According to DFT (LDA), PbPtCa<sub>2</sub> in P4/mmm, tetragonal has a net moment of 0.0 μB/atom. At the r²SCAN+rVV10 level, WOBr3 in C2/m shows a volume of 25 Å³/atom. According to BEEF-vdW, AuSrSi in P-6m2, hexagonal has a net moment of 0.0 μB/atom. Experimentally, BAs (F-43m) has a density of 5.22 g/cm³. According to DFT-r2SCAN, w-BAs has a density of 5.21 g/cm³, an energy above competing phases of 30 meV/atom and a cohesive energy of 4.62 eV/atom.